Simulation summary

Compound; Case; Theory; Remark; Effective correlation energy U for defect charge q = 0 [eV]
interstitial hydrogen near the interface between Si4O5N2 and Si(001); depth of 0.5 Å in amorphous Si4O5N2 from interface 1, 1 Si neighbor(s) in charge state +1, 1 Si neighbor(s) in charge state -1; HISS; "one site in one model; includes a wider rearrangement of the stack; a lower state of another sort isn't counted; the H stays a proton, with its electrons on the stack's own atoms; not converged with the cell's size; the same calculation in HSE06 missed its lab check"; -1.26